[r²SCAN] PtPd₄Fe₂ in Immm: zz component of the Fe electric-field-gradient tensor in its principal axis system = 3.02 ×10²¹ V/m², EFG asymmetry parameter η at the Fe site = 0.51
[r²SCAN] RuCaGe₃ in I4mm: zz component of the Ca electric-field-gradient tensor in its principal axis system = 0.63 ×10²¹ V/m², EFG asymmetry parameter η at the Ca site = 0.00, absolute value of the nuclear quadrupole coupling constant of calcium = 0.624 MHz, highest ν_NQR(Ca) = 0.134 MHz, zz component of the Ru electric-field-gradient tensor in its principal axis system = 2.49 ×10²¹ V/m², EFG asymmetry parameter η at the Ru site = 0.00
[r²SCAN] Rh₆NiMo₂ in C2/m: zz component of the Mo electric-field-gradient tensor in its principal axis system = -0.24 ×10²¹ V/m², EFG asymmetry parameter η at the Mo site = 1, absolute value of the nuclear quadrupole coupling constant of molybdenum = 0.126 MHz, highest ν_NQR(Mo) = 0.033 MHz, zz component of the Ni electric-field-gradient tensor in its principal axis system = 2.14 ×10²¹ V/m², EFG asymmetry parameter η at the Ni site = 0.59
[r²SCAN+rVV10] C11H8N2S in P21: zz component of the S electric-field-gradient tensor in its principal axis system = 16.6 ×10²¹ V/m², EFG asymmetry parameter η at the S site = 0.56, absolute value of the nuclear quadrupole coupling constant of sulfur = 27.9 MHz, highest ν_NQR(S) = 14.7 MHz
[r²SCAN] AuPd₉Ca₃B₂ in P-3m1: zz component of the B electric-field-gradient tensor in its principal axis system = -0.15 ×10²¹ V/m², EFG asymmetry parameter η at the B site = 0.00, absolute value of the nuclear quadrupole coupling constant of boron = 0.152 MHz, highest ν_NQR(B) = 0.076 MHz
[r²SCAN+rVV10] Th₂Rb₃CsTe₆ in C2/m: zz component of the Cs electric-field-gradient tensor in its principal axis system = -8.97 ×10²¹ V/m², EFG asymmetry parameter η at the Cs site = 0.77, absolute value of the nuclear quadrupole coupling constant of cesium = 0.744 MHz, highest ν_NQR(Cs) = 0.149 MHz, zz component of the Th electric-field-gradient tensor in its principal axis system = -12.9 ×10²¹ V/m², EFG asymmetry parameter η at the Th site = 0.71
[r²SCAN+rVV10] MgTl₄Cl₆ in R-3c: zz component of the Mg electric-field-gradient tensor in its principal axis system = -0.006 ×10²¹ V/m², EFG asymmetry parameter η at the Mg site = 0.00, absolute value of the nuclear quadrupole coupling constant of magnesium = 0.028 MHz, highest ν_NQR(Mg) = 0.008 MHz, zz component of the Cl electric-field-gradient tensor in its principal axis system = 2.60 ×10²¹ V/m², EFG asymmetry parameter η at the Cl site = 0.57
[r²SCAN+rVV10] ULiI₄ in C2/m: zz component of the Li electric-field-gradient tensor in its principal axis system = 0.048 ×10²¹ V/m², EFG asymmetry parameter η at the Li site = 0.26, absolute value of the nuclear quadrupole coupling constant of lithium = 0.046 MHz, highest ν_NQR(Li) = 0.023 MHz